Calculated properties

GaN (gallium nitride), interstitial Li adjacent to substitutional Mn on the Ga site (Li_{i}–Mn_{Ga}), charge +1, spin 2, about C1 symmetry, nucleus: Mn with 4 N at 1.91 to 2.13 Å and 1 Li at 2.35 Å, part of the defect and with the most spin; PBEsol on HSE06 geometries (remark: not checked against measurements); manganese-55 quadrupolar coupling constant: -47.2 MHz